| formula | symmetry | method | E_hull [meV per atom] | cohesive energy E_c [eV/atom] | mass density [g/cm3] |
|---|---|---|---|---|---|
| monoclinic ordered K₀.₅Na₀.₅GeCl₃ | C2/c, monoclinic | r2SCAN+rVV10 | 40 | 3.26 | 2.41 |